| crystal | system | functional | remark | result |
|---|---|---|---|---|
| reaction HfHCl2(g) + e⁻ → HfCl2⁺(g) + H(g) + 2e⁻ | - | PBE0-D3(BJ)//ωB97X-D3(BJ) | not checked against measurements | thermochemical threshold at 0 K 10.42 eV |
| porous methylated silica glass (SiCOH) containing two CH3 groups per three Si (modeled by Si27C18O45H54) | reaction Si-O + NH3 → Si-NH2 + H-O of one molecule with one Si-O bond, at one 1.63 Å bond picked for a low product, with the attacked Si bonded to 3 O and 1 C, and the leaving O to 2 Si at an angle of 138° to the bond | rev-vdW-DF2 on r2SCAN+rVV10 geometries | not checked against measurements; the glass is a bond-switching model | insertion energy of the intact molecule from the gas phase to a site beside the bond in the empty glass -0.33 eV |